Computed values

Calculations on In2GaAlN4 [I-42m] with DFT-PBE yield an energy per atom referenced to the I-4 atomic arrangement of 32.65 meV atom⁻¹.